With rev-vdW-DF2, we obtain for a (112̄0) slab of CuCo (R3̄m, no. 166) (7.4 Å thick layer) a net magnetic moment of 0.82 μB per atom.